Simulation summary

La3GaO (R-3m), S substituting for O, 1 in 7 | HSE06 | ΔE_sub: 2.81 eV
Pd6SnBi2 (Cm), Ga substituting for Sn, 1 in 4 | optB88-vdW (remark: doubtful: it includes the strain energy of another functional's geometry) | ΔE_sub: -0.33 eV
Mg1 S7 Zn6 (R3m, No. 160), Cl_S center (site 7 of 7), 1 in 21 | r²SCAN+D4 | ΔE_sub: 2.04 eV
Li3ClI2 (Imm2), Br substituting for I, 1 in 10 | MACE-MPA-0 (machine-learned potential) | ΔE_sub: -0.66 eV
rock-salt TiC (Fm-3m), Cd substituting for Ti, 1 in 16 | HSE06 | ΔE_sub: 8.32 eV
Al5 Co1 Ni3 Pt1 (P4mm, No. 99), Hg_Al center (site 5 of 5), 1 in 20 | PBEsol | ΔE_sub: 1.89 eV
Pt2 W1 (Immm, No. 71), Ir_Pt center, 1 in 18 | PBEsol | ΔE_sub: 0.14 eV
As2 Ba1 O8 Ti1 (P-3, No. 147), Cl_O center (4-fold site), 1 in 24 | MACE-MPA-0 (machine-learned potential) | ΔE_sub: 1.73 eV
Gd1 O4 Ta1 (P2/c, No. 13), Cr_Ta center, 1 in 4 | PBEsol | ΔE_sub: 4.66 eV
As1 S2 Sb2 (C2/m, No. 12), Be_As center, 1 in 6 | r²SCAN+D3(BJ)-ATM+SOC | ΔE_sub: 1.68 eV
Al8 Cu3 Ir2 Ni3 (P4mm, No. 99), Ag_Cu center (next to 8 Al, 1 Cu and 5 Ir), 1 in 6 | optB88-vdW (remark: doubtful: it includes the strain energy of another functional's geometry) | ΔE_sub: 0.83 eV
Ga1 In3 P1 Sb3 (P1, No. 1), Sn_P center, 1 in 4 | SG4 | ΔE_sub: 0.86 eV